Calculated properties

r2SCAN+rVV10 gives the band of the bend of OH bonded to Si (mixed with the Si-O stretch of OH bonded to Si; motion of the slab's own bonds; 3 modes per cell) at the reacting site after the step O-SiMe3* + AlMe3 → O-AlMe2* + SiMe4 (earlier: SiMe3(NMe2) binds at O-H and loses NMe2 as HNMe2) on alpha-cristobalite SiO<sub>2</sub> (101) surface carrying 4.9 × 10¹⁴ single silanols/cm² (1.6 nm² per periodic cell) (remark: such values missed their lab check in r2SCAN+rVV10; the product may have lower forms) an intensity-weighted centroid of the harmonic frequencies of 893 cm-1.